DFT results

GaNiPt2 in #139 by DFT-r2SCAN -> mean atomic volume 13.8 Å³/atom
AlKTe2 in #122 by DFT-r2SCAN -> mean atomic volume 36.4 Å³/atom
Mo8SnMg23N32 in #8 by r2SCANh -> mean atomic volume 12.9 Å³/atom
Ni2Tm2O7 in #227 by r2SCAN+U -> mean atomic volume 10.4 Å³/atom